Crystal & Space group & Case & Method & Remark & Result \\
\hline
tetragonal SmSnO & P4/nmm & with the lattice vectors of LuSnO & HSE06 & - & density of states within about 0.2 eV of the Fermi energy 0.173 states/eV per atom; degree of spin polarisation around E_F -3.74 %; maximum local spin moment 4.891 μB \\
monoclinic C16H11BrO & P2_1/c & 3 GPa & rVV10 & doubtful: the cell isn't fully relaxed & conduction-band effective mass 4.38 m_0 \\
tetragonal Pt2Pd3Cu & P4/mmm & under uniaxial strain of -0.8% in the [100] direction & r²SCAN & - & cell parameter along the c axis 11.40 Å; density 14.84 g/cm3; avg. NN distance r_NN 2.676 Å; shortest Cu nearest-neighbour distance 2.609 Å; distance from Cu to its farthest first-shell neighbor 2.765 Å; mean lateral strain ε_lat 0.301 % \\
trigonal Zr3Co8In & P3m1 & non-spin-polarized & HSE06 & doubtful: it includes the strain energy of another functional's geometry & total energy with respect to the ferromagnetically initialised solution 773.3 meV per Co atom \\
orthorhombic ScBiO4 & Cmmm & (010) plane strained biaxially by +0.5% & r²SCAN & - & median photon energy hν for optical transitions 6.435 eV; strain-induced change in total energy 0.788 meV atom⁻¹; half-trace of the in-plane stress tensor (compression negative) 2.279 GPa \\
trigonal ordered GaTe0.125Se0.5S0.375 & P3m1 & (0001) plane strained biaxially by -1.6% & HSE06+D3 & - & calculated electronic band gap 0.95 eV \\
trigonal Co2Ga2Ge & P-3m1 & - & N12 & - & ΔH_f -0.44 eV/atom \\
monoclinic CaAs4 & P2_1/c & - & GGA-PBEsol & - & mean atomic volume 26.7 Å³ per atom \\
tetragonal ordered Sn0.1Ge0.3Si0.6 & I-4m2 & - & r²SCAN & - & conduction-band effective mass 0.27 m_0 \\
tetragonal TiCuAl2 & P4/mmm & with the lattice vectors of TiPtAl2 & GGA-PBEsol & - & bulk modulus 102 GPa \\
orthorhombic Hf3Cr2In3 & Immm & ferromagnetic & HSE06 & - & density of states within about 0.4 eV of the Fermi energy 0.500 states/eV per atom; degree of spin polarisation around E_F -38.05 %; maximum local spin moment 3.043 μB \\
Ti5Co7 & P-3m1 & - & PBEsol+DMFT & - & largest paramagnetic-state d-shell local moment at long times 0.350 μB; instantaneous d-shell moment (maximum over sites) 1.644 μB; mass enhancement m*/m 1.381 \\